Simulation summary

formula  symmetry  theory  calculated Eg (G0W0, no excitonic correction) [eV]
hexagonal Li2O2  P63/mmc  G0W0@r2SCAN, before the exciton  6.15
SrWN₃  P2₁/c  G0W0@r2SCAN, before the exciton  2.42